h-BN (P63/mmc), Mg on B's site next to interstitial H, at the measured lattice, charge -1, spin 1/2, about Cs symmetry, nucleus: N with 3 B at 1.45 to 1.51 Å and 1 Mg at 2.25 Å, 1.51 Å from the atom with the most spin by DFT-HSE06 (remark: this charge is never the stable one) => ¹⁴N A-tensor eigenvalue of smallest magnitude 17.3 MHz, nitrogen-14 hyperfine interaction tensor eigenvalue with the middle absolute value 17.5 MHz, A(¹⁴N) principal value (largest in magnitude) 23.5 MHz, core spin-polarisation contribution to the ¹⁴N Fermi contact term -1.09 MHz
Fe_5 on clean MgO(100), unreacted with the surface by r2SCAN+rVV10 (remark: this method missed its lab check; the flat form isn't level) => energy difference between heaped or upright and flat-lying structures (former minus latter) -1.45 eV